| formula | system | functional | remark | result |
|---|---|---|---|---|
| metal-to-metal interface of fcc Cu(111) with an interfacial O dose of 7.5 × 10¹⁴ at/cm² | sequence from the lowest layer up, close-packed rows parallel, top and bottom leads aligned | PBEsol | the same calculation in r2SCAN missed its lab check; an idealized interface | W_sep,min 1.49 J/m² |
| Σ9 (110) twist grain boundary in fcc Al | - | RPBE | not checked against measurements; the cut leaves faces that lie above the crystal's plain ones | work of separation into two free surfaces 1.36 J/m² |
| the Σ9 (111)/(-1-15)[1-10] asymmetric tilt grain boundary in fcc Ir | - | r²SCAN | not checked against measurements | work of separation into two free surfaces 4.22 J/m² |
| the Σ21 (541)[-111] symmetric tilt grain boundary in fcc Rh | - | PBEsol | not checked against measurements; a lower structure may exist | work of separation into two free surfaces 4.18 J/m² |
| bcc W symmetric tilt GB (Σ57, rotation axis [1-10], GB plane (558)) | - | PBEsol | not checked against measurements | work of separation into two free surfaces 5.66 J/m² |
| Σ29 (730)[001] symmetric tilt grain boundary in bcc Mo | - | r²SCAN | not checked against measurements | work of separation into two free surfaces 4.50 J/m² |
| (41-52) TB in h.c.p. Ru | - | RPBE | not checked against measurements | work of separation into two free surfaces 3.97 J/m² |